{"formula": "indium aluminum antimonide (In3AlSb4)", "sg": "Cm, #8", "case": "Cm chemical order, 38% hetero-pairs", "xc": "PET-OMAD-S (machine-learned potential)", "energy measured from that of the Cm ordering with an unlike-pair fraction of 42% [meV per atom]": -0.061}
{"formula": "GaAl3As4", "sg": "Pm", "xc": "GFN1-xTB (tight binding)", "energy measured from that of the Cm ordering with an unlike-pair fraction of 42% [meV per atom]": 0.350}
{"formula": "SnSi3Ge4", "sg": "Cc, #9", "xc": "DFT-PBEsol", "remark": "doubtful: it includes the strain energy of another functional's geometry", "energy measured from that of the Cm ordering with an unlike-pair fraction of 42% [meV per atom]": -4.888}
{"formula": "indium gallium nitride (In3GaN4)", "sg": "Pm, #6", "xc": "SevenNet-0 (machine-learned potential)", "energy measured from that of the Cm ordering with an unlike-pair fraction of 42% [meV per atom]": -5.692}
{"formula": "scandium aluminum nitride (ScAl3N4)", "sg": "Cc, #9", "xc": "r²SCANh", "remark": "doubtful: it includes the strain energy of another functional's geometry", "energy measured from that of the Cm ordering with an unlike-pair fraction of 42% [meV per atom]": -10.97}
{"formula": "indium gallium arsenide (InGa3As4)", "sg": "Pm, #6", "xc": "PBE+D4", "remark": "doubtful: it includes the strain energy of another functional's geometry", "energy measured from that of the Cm ordering with an unlike-pair fraction of 42% [meV per atom]": -2.952}
{"formula": "aluminum gallium nitride (AlGa3N4)", "sg": "Cm, #8", "case": "Cm chemical order, 46% hetero-pairs", "xc": "DFT-PBEsol", "energy measured from that of the Cm ordering with an unlike-pair fraction of 42% [meV per atom]": -0.849}
{"formula": "beryllium zinc telluride (BeZn3Te4)", "sg": "Cm, #8", "case": "Cm chemical order, 46% hetero-pairs", "xc": "DFT-PBE", "energy measured from that of the Cm ordering with an unlike-pair fraction of 42% [meV per atom]": -3.629}
{"formula": "Al4PAs3", "sg": "Cc, #9", "xc": "SCAN", "remark": "doubtful: it includes the strain energy of another functional's geometry", "energy measured from that of the Cm ordering with an unlike-pair fraction of 42% [meV per atom]": -0.047}
{"formula": "Zn4SSe3", "sg": "Cc, #9", "xc": "Stillinger-Weber (force field)", "energy measured from that of the Cm ordering with an unlike-pair fraction of 42% [meV per atom]": -0.028}
{"formula": "In3AlAs4", "sg": "Cm", "case": "Cm order with 46% unlike pairs", "xc": "DFT-PBE", "energy measured from that of the Cm ordering with an unlike-pair fraction of 42% [meV per atom]": -3.424}